{"formula": "CdZnGe2O6", "sg": "C2/c", "xc": "the study of doping limits (r2SCAN, against HSE06's band edges)", "p-type Fermi level limit above Ev [eV]": 1.75, "EC − EF at the n-type doping limit [eV]": -0.80}
{"formula": "Ba3Ho2O5Cl2", "sg": "I4/mmm", "xc": "the study of doping limits (r2SCAN, against HSE06's band edges)", "p-type Fermi level limit above Ev [eV]": 1.05, "EC − EF at the n-type doping limit [eV]": 0.69}
{"formula": "Na7TlCl8", "sg": "P4/mmm, tetragonal", "xc": "the study of doping limits (r2SCAN+rVV10, against HSE06's band edges)", "p-type Fermi level limit above Ev [eV]": -0.62, "EC − EF at the n-type doping limit [eV]": 2.57}
{"formula": "Tl9GaTi3O12", "sg": "P1, triclinic", "xc": "the study of doping limits (r2SCAN, against HSE06's band edges)", "p-type Fermi level limit above Ev [eV]": 0.98, "EC − EF at the n-type doping limit [eV]": 0.84, "lower of the two doping limits, each measured into the gap from its band edge [eV]": 0.84}
{"formula": "K2Zn2O3", "sg": "P21/c, monoclinic", "xc": "the study of doping limits (r2SCAN, against HSE06's band edges)", "p-type Fermi level limit above Ev [eV]": 0.23, "EC − EF at the n-type doping limit [eV]": -0.32}
{"formula": "Tl2HfO3", "sg": "Pnma, orthorhombic", "xc": "the study of doping limits (r2SCAN, against HSE06's band edges)", "p-type Fermi level limit above Ev [eV]": 0.55, "EC − EF at the n-type doping limit [eV]": 0.35, "lower of the two doping limits, each measured into the gap from its band edge [eV]": 0.35}
{"formula": "KY2AsTe2", "sg": "P-3m1, trigonal", "xc": "the study of doping limits (r2SCAN+rVV10, against HSE06's band edges)", "p-type Fermi level limit above Ev [eV]": -0.20, "EC − EF at the n-type doping limit [eV]": -1.14}
{"formula": "La3Si6N11", "sg": "P4bm", "xc": "the study of doping limits (r2SCAN, against HSE06's band edges)", "p-type Fermi level limit above Ev [eV]": 1.01, "EC − EF at the n-type doping limit [eV]": 0.63}
{"formula": "ZnIn2SnN4", "sg": "I-42m, tetragonal", "xc": "the study of doping limits (r2SCAN+rVV10, against HSE06's band edges)", "p-type Fermi level limit above Ev [eV]": 1.38, "EC − EF at the n-type doping limit [eV]": -1.15}
{"formula": "Lu2S3", "sg": "Pnma", "xc": "the study of doping limits (r2SCAN+rVV10, against HSE06's band edges)", "p-type Fermi level limit above Ev [eV]": -0.03, "EC − EF at the n-type doping limit [eV]": -0.99}
{"formula": "RuSO4", "sg": "Cmcm", "xc": "the study of doping limits (r2SCAN, against HSE06's band edges)", "p-type Fermi level limit above Ev [eV]": -1.99, "EC − EF at the n-type doping limit [eV]": 2.71}
{"formula": "ordered Mg0.125Zn0.875O", "sg": "P3m1, trigonal", "xc": "the study of doping limits (r2SCAN, against HSE06's band edges)", "p-type Fermi level limit above Ev [eV]": 0.18, "EC − EF at the n-type doping limit [eV]": -1.59}
{"formula": "schiavinatoite (NbBO4)", "xc": "the study of doping limits (r2SCAN, against HSE06's band edges)", "p-type Fermi level limit above Ev [eV]": 1.00, "EC − EF at the n-type doping limit [eV]": -0.74}
{"formula": "β-tantalum oxynitride", "sg": "P21/c, monoclinic", "xc": "the study of doping limits (r2SCAN, against HSE06's band edges)", "p-type Fermi level limit above Ev [eV]": 2.07, "EC − EF at the n-type doping limit [eV]": -0.29}
{"formula": "Sr3(BO3)2", "sg": "R-3c", "xc": "the study of doping limits (r2SCAN, against HSE06's band edges)", "p-type Fermi level limit above Ev [eV]": 0.53, "EC − EF at the n-type doping limit [eV]": 0.77}
{"formula": "ZnGaON", "sg": "R3m, rhombohedral", "xc": "the study of doping limits (r2SCAN+rVV10, against HSE06's band edges)", "p-type Fermi level limit above Ev [eV]": 1.78, "EC − EF at the n-type doping limit [eV]": -0.52, "lower of the two doping limits, each measured into the gap from its band edge [eV]": -0.52}
{"formula": "Y4PoTe5", "sg": "Fdd2, orthorhombic", "xc": "the study of doping limits (r2SCAN+rVV10, against HSE06's band edges)", "p-type Fermi level limit above Ev [eV]": 0.28, "EC − EF at the n-type doping limit [eV]": -0.89}
{"formula": "LiAg3Mg4Zn4Al4O16", "sg": "P1, triclinic", "xc": "the study of doping limits (r2SCAN, against HSE06's band edges)", "p-type Fermi level limit above Ev [eV]": 1.02, "EC − EF at the n-type doping limit [eV]": 1.14, "lower of the two doping limits, each measured into the gap from its band edge [eV]": 1.02}
{"formula": "Hg5In2S8", "sg": "I-4m2, tetragonal", "xc": "the study of doping limits (r2SCAN+rVV10, against HSE06's band edges)", "p-type Fermi level limit above Ev [eV]": 0.97, "EC − EF at the n-type doping limit [eV]": -0.29}
{"formula": "SiSe2", "sg": "P-3m1", "xc": "the study of doping limits (r2SCAN+rVV10, against HSE06's band edges)", "p-type Fermi level limit above Ev [eV]": -0.17, "EC − EF at the n-type doping limit [eV]": -1.22}
{"formula": "Ge2SiN4", "sg": "R-3, rhombohedral", "xc": "the study of doping limits (r2SCAN, against HSE06's band edges)", "p-type Fermi level limit above Ev [eV]": 0.28, "EC − EF at the n-type doping limit [eV]": 0.09}
{"formula": "AgAuScInO4", "sg": "P21/m, monoclinic", "xc": "the study of doping limits (r2SCAN, against HSE06's band edges)", "p-type Fermi level limit above Ev [eV]": -0.55}
{"formula": "ZrSnO3", "sg": "R-3, rhombohedral", "xc": "the study of doping limits (r2SCAN+rVV10, against HSE06's band edges)", "p-type Fermi level limit above Ev [eV]": 0.51}
{"formula": "NaCaSb", "sg": "P-62m", "xc": "the study of doping limits (r2SCAN+rVV10, against HSE06's band edges)", "p-type Fermi level limit above Ev [eV]": -0.11, "EC − EF at the n-type doping limit [eV]": 0.20}
{"formula": "cadmium cyanamide", "sg": "R-3m, rhombohedral", "xc": "the study of doping limits (r2SCAN, against HSE06's band edges)", "p-type Fermi level limit above Ev [eV]": 0.53, "EC − EF at the n-type doping limit [eV]": 1.03}
{"formula": "Ca2MgTeSe2", "sg": "Immm", "xc": "the study of doping limits (r2SCAN+rVV10, against HSE06's band edges)", "p-type Fermi level limit above Ev [eV]": -0.27, "EC − EF at the n-type doping limit [eV]": 0.17, "larger of the n-type and p-type doping limits [eV]": 0.17}
{"formula": "InGaO3", "sg": "Pnma", "xc": "the study of doping limits (r2SCAN, against HSE06's band edges)", "p-type Fermi level limit above Ev [eV]": 1.02, "EC − EF at the n-type doping limit [eV]": -1.79}
{"formula": "MgCdPtO4", "sg": "P1, triclinic", "xc": "the study of doping limits (r2SCAN, against HSE06's band edges)", "p-type Fermi level limit above Ev [eV]": 1.01, "EC − EF at the n-type doping limit [eV]": 1.00, "lower of the two doping limits, each measured into the gap from its band edge [eV]": 1.00}
{"formula": "Ca15HgO16", "sg": "Im-3m, cubic", "xc": "the study of doping limits (r2SCAN, against HSE06's band edges)", "p-type Fermi level limit above Ev [eV]": 0.00, "EC − EF at the n-type doping limit [eV]": 1.31}
{"formula": "NaAu3Hf2O6", "sg": "C2/m, monoclinic", "xc": "the study of doping limits (r2SCAN, against HSE06's band edges)", "p-type Fermi level limit above Ev [eV]": -0.52, "EC − EF at the n-type doping limit [eV]": 1.94}
{"formula": "TlScO3", "sg": "R-3, rhombohedral", "xc": "the study of doping limits (r2SCAN, against HSE06's band edges)", "p-type Fermi level limit above Ev [eV]": 1.21, "EC − EF at the n-type doping limit [eV]": -0.10}
{"formula": "delafossite LaCuO2", "sg": "R-3m, rhombohedral", "xc": "the study of doping limits (r2SCAN, against HSE06's band edges)", "p-type Fermi level limit above Ev [eV]": 0.51}